Calculated properties

monoclinic Rb2Ag4S3 (space group C2/m, no. 12), Ag-site vacancy, site 4i at 0.49 0 0.63, in the growth that favours it most; r2SCAN with HSE06 band edges; defect formation energy E^f for a mid-gap Fermi level 0.02 eV
monoclinic Ca2MgWO6 (space group P21/c, no. 14), W on the Mg site; HSE; E(1+/0) - E_VBM 4.48 eV; E_CBM - E(1+/0) 0.37 eV; E(0/1-) - E_VBM 4.62 eV; E_CBM - E(0/1-) 0.23 eV
GeAt4O12 (space group P-1), Ge on At's site, site 2i at 0.01 0.72 0.33; HSE (remark: further charges may be stable); E(1+/1-) - E_VBM 0.84 eV; E_CBM - E(1+/1-) 2.46 eV; E(1-/3-) - E_VBM 2.24 eV; E_CBM - E(1-/3-) 1.07 eV
hexagonal HfNiAl (space group P-62m, no. 189), neutral Ni-site vacancy, site 1a at 0 0 0, Ni-rich; r²SCAN; formation energy without structural relaxation 2.18 eV; variation of the total magnetic moment 0.0 Bohr magnetons